DFT results

crystal  space group  theory  electronic density of states near the Fermi level (within about 0.4 eV) [states/eV per atom]
As$_{2}$Mg$_{4}$N  Fmmm  vdW-DF3-opt2  0.481